First-principles data

r²SCAN gives cleavage through a sheet of Bi on Mo sites in the (100) plane of cubic molybdenum (Mo) in Im-3m (Γ_Bi = 2.52 nm⁻² (1 per 4 primitive 2D cells), cell charge q = 0, cleaved between atomic planes spaced by 1.58 Å) (remark: this method missed its lab check; r2SCAN probably overstates the clean faces' magnetism) a change in relaxed work of separation per Bi atom (bulk-to-surface segregation energy, negative if embrittling) of -4.50 eV and a relative change in relaxed work of separation with respect to the pure crystal of -26.7 %. r²SCAN gives cleavage through a sheet of Bi on Rh sites in the (111) plane of cubic rhodium metal (Rh) in Fm-3m (Γ_Bi = 4.0 nm⁻² (1 per 4 primitive 2D cells), cell charge q = 0, cleaved between atomic planes spaced by 2.19 Å) (remark: this method missed its lab check) a change in relaxed work of separation per Bi atom (bulk-to-surface segregation energy, negative if embrittling) of -2.42 eV and a relative change in relaxed work of separation with respect to the pure crystal of -34.2 %.